With PET-OMAD-S (machine-learned potential), we obtain for MgIn2ZrN4 in Pmm2 a volume of 14.0 Å³ per atom.
Calculations on Pb4MnSe2Te3 in I4mm (ε_biax = -1.2% in the (001) plane) with r²SCAN (remark: not the ground state) yield a volume of 30.4 Å³ per atom.
With GGA-PBEsol, we obtain for PdAl2 in Fm-3m (at 8 GPa) a volume of 16.0 Å³ per atom.
Calculations on Sb3S3O2 in I4/mmm (ε_biax = -1.5% in the (001) plane) with rev-vdW-DF2 yield a volume of 18.8 Å³ per atom.
With GGA-PBEsol, we obtain for In4GaP5 in I-4 a volume of 24.2 Å³ per atom.
With SevenNet-l3i5 (machine-learned potential), we obtain for Sr2BiSbO6 in C2/m a volume of 15.3 Å³ per atom.
With GGA-PBEsol, we obtain for Sc2AlBN4 in Pm a volume of 10.1 Å³ per atom.
With SevenNet-l3i5 (machine-learned potential), we obtain for MgAl2HfO6 in R3 a volume of 10.0 Å³ per atom.
Calculations on MnCo2In3 in P4/mmm with PET-OMat-S (machine-learned potential) yield a volume of 16.0 Å³ per atom.
Calculations on Sb2STe2 in Cm (at 1.5 GPa) with rev-vdW-DF2 yield a volume of 28.1 Å³ per atom.
With optB88-vdW, we obtain for Nb3Co2Al3 in P-62m a volume of 15.4 Å³ per atom.
Calculations on Zr2Te in Cmcm with MACE-MPA-0 (machine-learned potential) yield a volume of 22.0 Å³ per atom.